Computed values

monoclinic hafnium(IV) oxide, boron in an interstitial position (B_{i}), total spin moment of 1 μB in the -2 charge state and 0 μB in the -3 charge state, with a metastable structure in the -2 charge state / DD-r2SCAN (remark: one charge is never the lowest (negative U); such barriers missed their lab check, and real ones can be far lower) / classical electron capture barrier at charge -2 from the configuration coordinate diagram: 0.10 eV / Marcus barrier for electron capture in charge state -2: 0.10 eV